* gas-phase reaction Ti(MeCp)(OiPr)3 → Ti(MeCp)H(OiPr)2 + Me2CO: r2SCAN-D4//PBE0-D3(BJ) (remark: not checked against measurements) ΔH^‡(298 K), single step 203.3 kJ mol⁻¹
* decomposition of chemisorbed or physisorbed AlH3F to surface-bound AlH2F and H on Al/Rh-terminated RhAl(110): RPBE//rev-vdW-DF2 activation energy from the adsorbed reactant 0.07 eV
* CFCOH adsorbed on the Cu(111) surface: detailed balance with unit sticking on optB88-vdW//rev-vdW-DF2 (remark: the same calculation in rev-vdW-DF2 missed its lab check on binding energies) log₁₀ of the desorption rate coefficient in s⁻¹ at 200 °C -9.2, log₁₀ of the desorption rate coefficient in s⁻¹ at 300 °C -4.5, log₁₀ of the desorption rate coefficient in s⁻¹ at 400 °C -1.2
* W(110) bearing 0.9 terrace F per nm², etch step *WF + *F → WF2(g) (the W is an adatom, and takes F from the terrace), in-plane supercell area: 1.13 nm2: rev-vdW-DF2//r2SCAN+rVV10 (remark: not checked against measurements; its electronic state is in doubt) overall activation energy with desorption included, taken as the largest climb from any state to a later one 6.21 eV
* diamond-cubic Ge, V(Ge) defect, total magnetic moment 1 μB for q = -3 and 0 μB for q = -4: r2SCAN (remark: one charge would lose its carrier to a band; depends on the cell's size; such values missed their lab check) Franck–Condon relaxation energy in charge state -3 after a vertical transition from charge state -4 0.03 eV, Huang-Rhys parameter for charge state -3, from the relaxed geometry of charge state -4 3.1, ħΩ (charge -3, -3/-4 configuration coordinate) 10 meV, Franck–Condon relaxation energy in charge state -4 after a vertical transition from charge state -3 0.04 eV, Huang-Rhys parameter for charge state -4, from the relaxed geometry of charge state -3 3.7, ħΩ (charge -4, -3/-4 configuration coordinate) 12 meV
* a-AlN, reaction Al-N + HCl → Al-Cl + H-N of one molecule with one Al-N bond, at one 1.89 Å bond picked as typical, with the attacked Al bonded to 4 N, and the leaving N to 4 Al at angles of 100°, 121° and 122° to the bond, in the product: r2SCAN+rVV10 (remark: a learned potential made the glass; other bonds change too; the molecule falls apart with no barrier; the attacked bond doesn't fully break) net atomic charge on the attacked Al (Bader) 2.42 e, Bader charge on the leaving N atom -2.04 e, AIM charge on the chlorine atom from the reactant molecule -1.01 e, QTAIM charge of the transferred H atom 0.40 e
* Au3Cd5 intermetallic (I4/mcm, #140), r2SCAN lattice parameters and atomic positions: LAK + Boltzmann transport with a constant mean free path (remark: the same calculation in r2SCAN missed its lab check) 295 K ordinary Hall coeff. (low field, B along a, − for electrons, + for holes) -4.58 ×10⁻¹⁰ m³/C, low-field ordinary Hall coefficient RH at 295 K for B ∥ c -8.79 ×10⁻¹⁰ m³/C, direction-averaged ordinary low-field Hall coefficient RH at 295 K (negative for electrons) -5.99 ×10⁻¹⁰ m³/C
* Mg on Ga's site with added H near the interface of amorphous Al2O3 on amorphous InGaZnO4, 2.3 Å into the amorphous InGaZnO4 from interface 1: HISS (remark: one site in one model; shallow levels aren't counted; includes a wider rearrangement of the stack) equilibrium charge state for EF = E_VBM of a-InGaZnO4 2 e, q at EF = E_CBM of amorphous InGaZnO4 0.00 e